| Compound | Space group | Case | Method | Remark | Substitutional energy [eV] |
|---|---|---|---|---|---|
| Ti2Pt3Ni3 | #47 | Hf dopant on a Ti site, 1 in 8 | hybrid DFT (HSE06) | - | -0.5 |
| U2Ni12P7 | P-6 | La substituting for U (18-fold site), 1 in 4 | hybrid DFT (HSE06) | doubtful: it includes the strain energy of another functional's geometry | -0.1 |
| MoAl12 | #204 | Nb dopant on an Al site, 1 in 48 | DFT (r2SCAN) | - | 0.4 |
| Heusler TaCo2Al | - | Ir dopant on a Co site, 1 in 16 | MACE-MPA-0 (machine-learned potential) | - | -0.4 |
| Zr2Ti3NbN6 | #156 | Sn dopant on a Zr site (site 1 of 2), 1 in 8 | r²SCAN-L | doubtful: it includes the strain energy of another functional's geometry | 6.2 |
| Ti3GaC | #166 | Ge dopant on a Ga site, 1 in 7 | DFT (PBEsol) | - | 0.0 |
| Ni5CuGe2 | #55 | Bi dopant on a Ge site, 1 in 8 | SOGGA11 | doubtful: it includes the strain energy of another functional's geometry | 1.3 |
| V2NbMoS8 | #44 | Ti dopant on a vanadium site, 1 in 4 | HSE06+D3(BJ) | doubtful: it includes the strain energy of another functional's geometry | -0.9 |